{"formula": "F on O's site in amorphous InGaZnO4", "case": "at an O site originally bonded to Ga at 1.83 Å, In at 2.11 Å, In at 2.18 Å, In at 2.27 Å", "xc": "HSE", "remark": "a learned potential made the glass; not checked against measurements; one site in one model; includes a lasting rearrangement of the glass", "E_c − ε(+/-) [eV]": -0.84}